First-principles data

r²SCAN+U run on monoclinic Fe2VO3(PO4) (Cm, #8) finished: average volume of iron atoms by Bader partitioning = 10.2 Å³, average volume of vanadium atoms by Bader partitioning = 7.0 Å³, average volume of phosphorus atoms by Bader partitioning = 2.7 Å³, average volume of oxygen atoms by Bader partitioning = 13.9 Å³
r2SCAN run on Ba2PtAu3 (Pmm2) finished: average volume of barium atoms by Bader partitioning = 26.0 Å³, average volume of platinum atoms by Bader partitioning = 28.4 Å³, average volume of gold atoms by Bader partitioning = 28.8 Å³
r2SCAN run on orthorhombic Sc6Ru5In (Immm, #71) finished: average volume of scandium atoms by Bader partitioning = 10.3 Å³, average volume of ruthenium atoms by Bader partitioning = 23.9 Å³, average volume of indium atoms by Bader partitioning = 24.0 Å³
r2SCAN run on trigonal PdPtSb2 (P-3m1, #164) finished: average volume of palladium atoms by Bader partitioning = 18.4 Å³, average volume of platinum atoms by Bader partitioning = 21.3 Å³, average volume of antimony atoms by Bader partitioning = 21.7 Å³
r2SCAN run on tetragonal Ba2Pt4In3Bi (P-4m2, #115) finished: average volume of barium atoms by Bader partitioning = 26.1 Å³, average volume of platinum atoms by Bader partitioning = 27.9 Å³, average volume of indium atoms by Bader partitioning = 20.2 Å³, average volume of bismuth atoms by Bader partitioning = 25.7 Å³
r²SCAN+rVV10 run on tetragonal BaIn2Sb (P4mm, #99) finished: average volume of barium atoms by Bader partitioning = 29.2 Å³, average volume of indium atoms by Bader partitioning = 31.2 Å³, average volume of antimony atoms by Bader partitioning = 41.0 Å³
r2SCAN run on VRu5Ga4 (P4/mmm) finished: average volume of vanadium atoms by Bader partitioning = 8.9 Å³, average volume of ruthenium atoms by Bader partitioning = 16.4 Å³, average volume of gallium atoms by Bader partitioning = 10.9 Å³
r2SCAN run on Sr2CuAuP2 (P-6m2) finished: average volume of strontium atoms by Bader partitioning = 18.3 Å³, average volume of copper atoms by Bader partitioning = 18.0 Å³, average volume of gold atoms by Bader partitioning = 25.4 Å³, average volume of phosphorus atoms by Bader partitioning = 26.1 Å³
r²SCAN+rVV10 run on orthorhombic CsTl2PbCl5 (Immm, #71) finished: average volume of cesium atoms by Bader partitioning = 42.6 Å³, average volume of thallium atoms by Bader partitioning = 33.6 Å³, average volume of lead atoms by Bader partitioning = 22.3 Å³, average volume of chlorine atoms by Bader partitioning = 34.5 Å³
r2SCAN run on tetragonal Ca2Au5Si (I4mm, #107) finished: average volume of calcium atoms by Bader partitioning = 15.2 Å³, average volume of gold atoms by Bader partitioning = 29.0 Å³, average volume of silicon atoms by Bader partitioning = 10.6 Å³
r2SCAN run on YCo2B2 (I4/mmm) finished: average volume of yttrium atoms by Bader partitioning = 13.9 Å³, average volume of cobalt atoms by Bader partitioning = 11.4 Å³, average volume of boron atoms by Bader partitioning = 11.1 Å³
r2SCAN run on tetragonal Ni5Pt2GaSi2 (P4/mbm, #127) finished: average volume of nickel atoms by Bader partitioning = 10.9 Å³, average volume of platinum atoms by Bader partitioning = 18.4 Å³, average volume of gallium atoms by Bader partitioning = 11.9 Å³, average volume of silicon atoms by Bader partitioning = 8.9 Å³
r2SCAN run on NbIr (P21/m) finished: average volume of niobium atoms by Bader partitioning = 12.7 Å³, average volume of iridium atoms by Bader partitioning = 19.4 Å³
r2SCAN run on tetragonal Ca2PdAu3Ga4 (P-4m2, #115) finished: average volume of calcium atoms by Bader partitioning = 14.3 Å³, average volume of palladium atoms by Bader partitioning = 21.7 Å³, average volume of gold atoms by Bader partitioning = 27.2 Å³, average volume of gallium atoms by Bader partitioning = 16.5 Å³
r2SCAN run on tetragonal La2Pt4AuGe3 (P-4m2, #115) finished: average volume of lanthanum atoms by Bader partitioning = 21.0 Å³, average volume of platinum atoms by Bader partitioning = 22.6 Å³, average volume of gold atoms by Bader partitioning = 20.3 Å³, average volume of germanium atoms by Bader partitioning = 15.6 Å³
r2SCAN run on hexagonal Sc5Sn3Si (P6_3/mcm, #193) finished: average volume of scandium atoms by Bader partitioning = 12.7 Å³, average volume of tin atoms by Bader partitioning = 36.3 Å³, average volume of silicon atoms by Bader partitioning = 24.8 Å³